Calculated properties

Calculations on Hf<sub>2</sub>Sn [I4/mcm, #140] with LDA (remark: doubtful) yield a N(E) within ~0.2 eV of E<sub>F</sub> of 0.371 states/eV per atom.
With r2SCAN, we obtain for the point defect Sn<sub>In</sub> (site 1 of 4) in In<sub>4</sub>Al<sub>3</sub>As<sub>6</sub>Sb [Cm, #8] (1-in-12 replacement) a cell length a of 7.355 Å, a b of 4.248 Å, a unit-cell edge length c of 24.43 Å, an average nearest-neighbor distance at the 4-coordinate dopant site of 2.684 Å and a change in cell volume per atom of 0.817 %.
Calculations on a nanosheet of MgWO<sub>4</sub> (magnesium tungstate) [C2/c, #15] (2-layer) with vdW-DF-cx yield an ionization potential (IP) of 8.28 eV.
With r2SCAN, we obtain for the (110) surface of TiVZn4 [P4/mmm] (3.8 Å film) (remark: doubtful) a surface energy σ of 1.49 J m-2.
With PBEsol, we obtain for Si<sub>2</sub>GeO<sub>6</sub> [C2, #5] a volume of 13.1 Å³/atom.
Calculations on the LaTaSi<sub>3</sub>(11-20) surface [P6<sub>3</sub>/mmc, #194] (9.3 Å slab) with optB88-vdW yield a work function Φ of 4.51 eV.
With r2SCAN+D3(BJ)-ATM, we obtain for the Na<sub>3</sub>AuO<sub>2</sub>(100) surface [P4<sub>2</sub>/mnm, #136] (9.7 Å slab) an EA of 1.89 eV.
Calculations on a neutral B interstitial in ZrTaC2 [R-3m] (32-atom cell, from the pure elements) with OFR2 (remark: doubtful: it includes the strain energy of another functional's geometry) yield a ΔE<sub>f</sub> of 3.13 eV.
With PBEsol, we obtain for Fe<sub>8</sub>Zn [I4/mmm, #139] a N(E) within ~0.4 eV of E<sub>F</sub> of 1.014 states/eV per atom, a spin polarisation of the electronic states near the Fermi level of 5.78 % and a maximum local spin moment of 2.206 μB.
Calculations on the point defect v<sub>Zn</sub>[0] in Ca<sub>3</sub>ZnO<sub>4</sub> [Cmmm, #65] (simulation box of 32 atoms) with DD-RSH-CAM yield a calculated maximum bandgap in the neighbourhood of the Fermi energy of 2.929 eV, a net spin magnetic moment per cell of 2 μB and a maximum local spin moment of 0.470 μB.
Calculations on the point defect v<sub>Ta</sub>[0] in TaNb<sub>2</sub>N<sub>3</sub> [P-3m1, #164] (48-atom host supercell, chemical potentials taken from the elemental phases) with PET-OMAD-S (machine-learned potential) yield a ΔE<sub>f</sub> of 1.09 eV.
Calculations on a sheet of VPt3S4Se4 [Pm] (1 layer) with HSE06+D3 yield a maximum local spin moment of 1.267 μB.
Calculations on the point defect v<sub>Ge</sub>[0] (site 2 of 5) in Ge<sub>5</sub>Si [P2<sub>1</sub>, #4] (silicon-rich, 24 atoms/cell) with MACE-MPA-0 (machine-learned potential) yield a ΔE<sub>f</sub> of 2.47 eV.
Calculations on the Pd<sub>3</sub>CuIn<sub>2</sub>(110) surface [P4/mmm, #123] (4.6 Å slab) with r2SCAN+SOC (remark: doubtful: it includes the strain energy of another functional's geometry) yield a surface energy σ of 0.98 J m-2.
With PBEsol, we obtain for the CrB-type nickel monoboride(001) surface (5.9 Å slab) a N(E) within ~0.2 eV of E<sub>F</sub> of 0.333 states/eV per atom.
With r2SCAN, we obtain for the point defect Fe<sub>Zn</sub> (next to 3 Se and 1 Te) in ordered ZnSe<sub>0.8</sub>Te<sub>0.2</sub> [Cm, #8] (1-in-15 replacement) a ΔE<sub>sub</sub> of 1.22 eV.